First-principles data

PBEsol gives TaNiCu (P-6m2, hexagonal) a lowest ω_opt(Γ) (< 0 if imaginary) of 97.67 cm⁻¹, a basal-plane ρ_e-ph at room temperature of 26.46 μΩ·cm, a phonon resistivity ρ_ph parallel to c at room temperature of 21.35 μΩ·cm, a λ_e-ph of 0.675 and an electron mean free path at room temperature of 3.632 nm.

PET-OMat-S (machine-learned potential) predicts that high-pressure clinoenstatite (MgSiO3) (-1.5% biaxial strain in the (001) plane) has a lowest ω_opt(Γ) (< 0 if imaginary) of 157.2 cm⁻¹.

PBEsol predicts that PtAgCu6 (P4/mmm, tetragonal) has a lowest ω_opt(Γ) (< 0 if imaginary) of 99.65 cm⁻¹, a basal-plane ρ_e-ph at room temperature of 2.990 μΩ·cm, a phonon resistivity ρ_ph parallel to c at room temperature of 3.029 μΩ·cm, a λ_e-ph of 0.099 and an electron mean free path at room temperature of 39.83 nm.

PBEsol predicts that D022 TaAl3 (I4/mmm, tetragonal) (-1.5% biaxial strain in the (100) plane) has a lowest ω_opt(Γ) (< 0 if imaginary) of 170.0 cm⁻¹.